DFT results

Task: estimate the PBEsol result for AlIn₇P₃Sb₅ (P3m1, no. 156) (biaxially strained by +0.8% in the (0001) plane).
Answer: ΔE vs. the undeformed cell 0.891 meV/atom and mean in-plane stress (negative in compression) 0.801 GPa

Task: estimate the PET-OMat-S (machine-learned potential) result for the indium aluminum nitride InAlN₂ (P3m1, no. 156) (-1% axial strain in the [0001] direction).
Answer: ΔE vs. the undeformed cell 1.121 meV/atom and uniaxial tensile stress (negative in compression) -2.728 GPa

Task: estimate the MACE-MPA-0 (machine-learned potential) result for the scandium ruthenium nickel carbide Sc₂Ru₃Ni₃C₂ (P-4m2, no. 115) (biaxially strained by -1% in the (001) plane).
Answer: ΔE vs. the undeformed cell 2.924 meV/atom and mean in-plane stress (negative in compression) -3.834 GPa

Task: estimate the PET-OMat-S (machine-learned potential) result for trimolybdenum phosphide (I-42m, no. 121) (-1.5% axial strain in the [001] direction).
Answer: ΔE vs. the undeformed cell 2.581 meV/atom and uniaxial tensile stress (negative in compression) -3.895 GPa

Q: What does PET-MAD-S 1.6 (machine-learned potential) give for the titanium tungsten chromium carbide TiWCr₂C₂ (P4mm, no. 99) (+1.5% axial strain in the [110] direction)?
A: The ΔE vs. the undeformed cell is 3.483 meV/atom and the uniaxial tensile stress (negative in compression) is 6.887 GPa.

Task: estimate the PBE result for SiGe (Pmma, no. 51) (-2.4% axial strain in the [001] direction).
Answer: ΔE vs. the undeformed cell 4.075 meV/atom and uniaxial tensile stress (negative in compression) -2.408 GPa

Task: estimate the PET-OMat-S (machine-learned potential) result for BaCaVO4 (I4mm) (+1.5% biaxial strain in the (100) plane).
Answer: ΔE vs. the undeformed cell 2.872 meV/atom and mean in-plane stress (negative in compression) 2.136 GPa

Task: estimate the EAM (force field) result for C14 Laves phase Fe₂Ti (P6₃/mmc, no. 194) (biaxially strained by -1% in the (11-20) plane).
Answer: ΔE vs. the undeformed cell 2.665 meV/atom and mean in-plane stress (negative in compression) -3.220 GPa

Q: What does PBE give for ZrGe3O8 (C222) (+1% biaxial strain in the (001) plane, other dimensions held)?
A: The ΔE vs. the undeformed cell is 2.180 meV/atom and the mean in-plane stress (negative in compression) is 3.379 GPa.

Task: estimate the Tersoff (force field) result for GeSi₉ (Cm, no. 8) (-2% axial strain in the [010] direction).
Answer: ΔE vs. the undeformed cell 3.481 meV/atom and uniaxial tensile stress (negative in compression) -2.723 GPa

Task: estimate the r2SCAN result for CsCl-type HgLa (Pm-3m, no. 221) (biaxially strained by +3% in the (001) plane) (remark: doubtful).
Answer: ΔE vs. the undeformed cell 6.767 meV/atom

Q: What does SCAN give for the Li-Ca-Mg compound LiCaMg₂ (P4/mmm, no. 123) (ε_biax = +3.6% in the (001) plane, all other strains zero) (remark: doubtful)?
A: The ΔE vs. the undeformed cell is 10.86 meV/atom.

Q: What does PET-MAD-S 1.6 (machine-learned potential) give for the barium titanium platinum oxide Ba₄Ti₂PtO₁₀ (Cmce, no. 64) (uniaxial [010] strain of +3%, laterally clamped)?
A: The ΔE vs. the undeformed cell is 6.263 meV/atom and the uniaxial tensile stress (negative in compression) is 4.203 GPa.

Q: What does LDA give for Sb₄S₃Te₃ (C2/m, no. 12) (biaxially strained by +1% in the (001) plane)?
A: The ΔE vs. the undeformed cell is 1.191 meV/atom and the mean in-plane stress (negative in compression) is 0.650 GPa.

Task: estimate the r²SCAN+D3(BJ) result for CdPSe₃ (R-3, no. 148) (biaxially strained by +1% in the (0001) plane).
Answer: ΔE vs. the undeformed cell 1.488 meV/atom and mean in-plane stress (negative in compression) 1.079 GPa

Q: What does PBEsol give for a sheet of GeSb2Se2Te2 (+1.2% biaxial strain in its plane)?
A: The ΔE vs. the undeformed cell is 1.833 meV/atom and the average in-plane stress σ_2D (+ tensile, − compressive) is 1.359 N/m.

Q: What does GFN1-xTB (tight binding) give for the tin silicide SnSi₅ (Imm2, no. 44) (biaxially strained by -1% in the (001) plane)?
A: The ΔE vs. the undeformed cell is 1.772 meV/atom and the mean in-plane stress (negative in compression) is -1.219 GPa.

Q: What does EAM (force field) give for Ti4AgCu3 (Amm2) (-1% biaxial strain in the (001) plane) (remark: doubtful: it relaxed to a cell whose proportions differ from the given one's by over 8%)?
A: The ΔE vs. the undeformed cell is 0.264 meV/atom and the mean in-plane stress (negative in compression) is -0.261 GPa.

Task: estimate the PBEsol result for the cadmium zinc oxide CdZn₃O₄ (P3m1, no. 156) (biaxially strained by +0.75% in the (0001) plane).
Answer: ΔE vs. the undeformed cell 0.506 meV/atom and mean in-plane stress (negative in compression) 1.335 GPa

Q: What does r2SCAN give for GaBP2 (R3m) (-3% biaxial strain in the (0001) plane)?
A: The ΔE vs. the undeformed cell is 24.38 meV/atom and the mean in-plane stress (negative in compression) is -8.637 GPa.

Task: estimate the PET-OMat-S (machine-learned potential) result for monoclinic disilver telluride (biaxially strained by +1.6% in the (010) plane).
Answer: ΔE vs. the undeformed cell 3.015 meV/atom and mean in-plane stress (negative in compression) 1.244 GPa

Task: estimate the PET-OMAD-S (machine-learned potential) result for K₅Cl₃Br₂ (R-3m, no. 166) (applied [0001]–[11-20] shear of +1.2%).
Answer: ΔE vs. the undeformed cell 0.182 meV/atom and stress in shear 0.152 GPa

Q: What does optB88-vdW give for the tin cadmium telluride SnCdTe₂ (R3m, no. 160) (applied [1-100]–[11-20] shear of +1.5%)?
A: The ΔE vs. the undeformed cell is 0.285 meV/atom and the stress in shear is 0.167 GPa.

Q: What does PBEsol give for brownmillerite barium indium oxide (+2% axial strain in the [100] direction)?
A: The ΔE vs. the undeformed cell is 1.741 meV/atom and the uniaxial tensile stress (negative in compression) is 1.743 GPa.

Q: What does GFN1-xTB (tight binding) give for Al₂AsP (P-4m2, no. 115) (uniaxial [001] strain of +3%, laterally clamped)?
A: The ΔE vs. the undeformed cell is 5.713 meV/atom and the uniaxial tensile stress (negative in compression) is 2.832 GPa.

Q: What does PET-OMAD-S (machine-learned potential) give for tantalum dioxide fluoride (P4/mmm, no. 123) (-1.5% axial strain in the [110] direction)?
A: The ΔE vs. the undeformed cell is 2.158 meV/atom and the uniaxial tensile stress (negative in compression) is -3.086 GPa.

Task: estimate the PET-OMat-S (machine-learned potential) result for cubic dipotassium hexabromoplatinate (applied [110]–[001] shear of +1.2%).
Answer: ΔE vs. the undeformed cell 0.101 meV/atom and stress in shear 0.086 GPa

Task: estimate the PET-OMAD-S (machine-learned potential) result for the hafnium zirconium carbide HfZrC₂ (R-3m, no. 166) (ε_biax = -1.5% in the (0001) plane, all other strains zero).
Answer: ΔE vs. the undeformed cell 9.178 meV/atom and mean in-plane stress (negative in compression) -8.175 GPa

Q: What does PBE give for caesium hexachlorogermanate (Fm-3m, no. 225) (biaxially strained by -1.5% in the (001) plane)?
A: The ΔE vs. the undeformed cell is 0.841 meV/atom and the mean in-plane stress (negative in compression) is -0.277 GPa.

Task: estimate the rigid-ion Morse (force field) result for BST 50/50 (P4/mmm, no. 123) (-1% axial strain in the [110] direction).
Answer: ΔE vs. the undeformed cell 0.583 meV/atom and uniaxial tensile stress (negative in compression) -1.506 GPa

Q: What does r2SCAN give for the tungsten molybdenum carbide W₄MoC₅ (Cm, no. 8) (uniaxial [010] strain of -3%, laterally clamped) (remark: doubtful)?
A: The ΔE vs. the undeformed cell is 22.94 meV/atom.

Task: estimate the rigid-ion Morse (force field) result for the barium strontium titanium oxide Ba₂SrTi₃O₉ (Cmmm, no. 65) (biaxially strained by +1.5% in the (001) plane).
Answer: ΔE vs. the undeformed cell 3.718 meV/atom and mean in-plane stress (negative in compression) 3.093 GPa